Simulation summary

Ti₃N (space group R3̄c) was studied in r2SCAN meta-GGA, where its net moment equals 0.00 μB/atom.
Mg₂TeS (space group P6₃/mmc) was studied in r2SCAN+rVV10, where its net moment equals 0.00 μB/atom.
Co₂CsAs₂ (space group Amm2) was studied in r2SCAN meta-GGA, where its net moment equals 0.00 μB/atom.
Ga₃SiAsTeSe₂ (space group P3m1) was studied in vdW-DF3-opt2, where its net moment equals 0.00 μB/atom.
Tl2PbVO4 (space group P21/m) was studied in r2SCAN+U (remark: the magnetic order is undecided), where its net moment equals 0.12 μB/atom.
Within r2SCAN meta-GGA, NZP-type CaZr₄P₆O₂₄ is found to have a net moment of 0.00 μB/atom.
CuAgO₃ (space group Cc) was studied in HSE06 hybrid DFT, where its net moment equals 0.00 μB/atom.
Within r2SCAN meta-GGA, Rb₃C₆F₂ (space group P3̄m1) is found to have a net moment of 0.00 μB/atom.
Within HSE06 hybrid DFT, CsLiGa2S2Cl4 (space group P1) is found to have a net moment of 0.00 μB/atom.
Cr₂Ni₂Ge₂O₉ (space group P3̄c1) was studied in r2SCAN+U, where its net moment equals 0.00 μB/atom.
Nb6AuIn (space group F4132) was studied in r2SCAN meta-GGA, where its net moment equals 0.00 μB/atom.
beta-KSiH₃ (space group Pnma) was studied in r2SCAN meta-GGA, where its net moment equals 0.00 μB/atom.